Computed values

compound & case & method & remark & result \\
\hline
the reaction Me-amd* → CH3NC(CH3)NCH2* + H* on Al/Ru-terminated RuAl(110) & Me-amd: N,N'-dimethylacetamidinate & harmonic transition-state theory on rev-vdW-DF2 & this method missed its lab check on barriers & log10 k$_{fwd}$ (s⁻¹) at 200 °C 8.5; log10 k$_{fwd}$ (s⁻¹) at 300 °C 9.2; log10 k$_{fwd}$ (s⁻¹) at 400 °C 9.7; log10 of the site-normalized backward rate constant in s⁻¹ at unit coverages, 300 °C 4.0 \\
reaction CH$_3$CCH* + O* → CH$_2$CCH* + OH* on the Ir(100) surface & - & harmonic transition-state theory on RPBE//rev-vdW-DF2 & - & log10(k$_f$/s⁻¹) at 200 °C, per site at unit coverages 1.0; log10(k$_f$/s⁻¹) at 300 °C, per site at unit coverages 3.0; log10(k$_f$/s⁻¹) at 400 °C, per site at unit coverages 4.5; log10 of the site-normalized backward rate constant in s⁻¹ at unit coverages, 300 °C 3.3 \\
reaction Ru(dmpd)2* → Ru(CH3C(CH2)CC(CH2)CH3)(dmpd)* + H* on Ru(10-11) & dmpd: 2,4-dimethylpentadienyl & harmonic transition-state theory on r2SCAN+rVV10//rev-vdW-DF2 & the same calculation in rev-vdW-DF2 missed its lab check on barriers; the barrier may be far too high, as the path may not begin at the reactant's lowest pose & log10 k$_{fwd}$ (s⁻¹) at 200 °C 6.4; log10 k$_{fwd}$ (s⁻¹) at 300 °C 7.5; log10 k$_{fwd}$ (s⁻¹) at 400 °C 8.2; base-10 logarithm of the reactive sticking coefficient at 300 °C 0.0 \\
reaction Rh(acac)(cod)* → Rh(cyclo[CH2CH2CHCHCH2CHCHCH])(acac)* + H* on Rh(111) precovered with 11.4 Al per nm² & 1.57 nm² cell, acac: acetylacetonate, cod: 1,5-cyclooctadiene & harmonic transition-state theory on optB88-vdW//rev-vdW-DF2 & the same calculation in rev-vdW-DF2 missed its lab check on clean surfaces' barriers; a bond is so stretched that an adsorbate may be little more than its pieces; the layer has a lower arrangement that the search missed; the search may have missed a lower arrangement of the layer; may be too fast, as any rise to the separated fragments isn't counted & log10 k$_{fwd}$ (s⁻¹) at 200 °C 0.0; log10 k$_{fwd}$ (s⁻¹) at 300 °C 2.3; log10 k$_{fwd}$ (s⁻¹) at 400 °C 3.9 \\
the reaction MoO2Br2* + Al* → MoO2Br* + AlBr* on Mo(321) precovered with 5.4 Al per nm² & 1.11 nm² cell & harmonic transition-state theory on optB88-vdW//rev-vdW-DF2 & the same calculation in rev-vdW-DF2 missed its lab check on clean surfaces' barriers; it may split as it lands; may be too fast, as any rise to the separated fragments isn't counted & log10(k$_f$/s⁻¹) at 200 °C, per site at unit coverages 9.6; log10(k$_f$/s⁻¹) at 300 °C, per site at unit coverages 10.1; log10(k$_f$/s⁻¹) at 400 °C, per site at unit coverages 10.5 \\